formula; system; functional; remark; ionization potential [eV]
MoSTe; sheet, +2% uniaxial strain along a shortest lattice vector; r2SCAN meta-GGA; doubtful; 6.0
SnPtS2Se2; 2D form, +2.4% biaxial strain in its plane; rVV10; doubtful; 6.2
Sn3PbS2Se2; 2D form; DFT (PBEsol); doubtful; 4.2
ScSbTe3; 2D form; HSE06 hybrid DFT; doubtful; 4.9
W2MoS5Se; sheet, +0.5% uniaxial strain along a shortest lattice vector; DFT (PBEsol); doubtful; 5.8
GeBiSbS4; 2D form; r²SCAN+rVV10; doubtful; 5.9
Bi2S3 (bismuth trisulfide); 2D form; HSEsol; -; 7.0
MoS2 (molybdenum(IV) sulfide); 2D form, +0.8% biaxial strain in its plane; DFT (PBE); -; 5.7